Simulation summary

| Crystal | Symmetry | Method | Interband ε2 (3 eV) | Interband ε2 (5 eV) |
|---|---|---|---|---|
| ZrTi3Au4 | P4mm, no. 99 | DFT-r2SCAN | 15 | 9.9 |